DFT results

[r²SCAN ΔSCF on HSE06 geometries] SiO2-on-Si(001) system compressed by 1.5% along both in-plane axes, Si atom (bonded to 1 H at 1.49 Å and 3 Si at 2.31 to 2.35 Å; 0.9 Å into the Si from the interface) in a stack (remark: atoms' shifts narrowly missed their lab check; one small model of the interface; the frozen core made Si's shifts 12% too large in test molecules): Si 2p BE shift (reference: mean Si⁰ peak position inside the Si layer) = 0.06 eV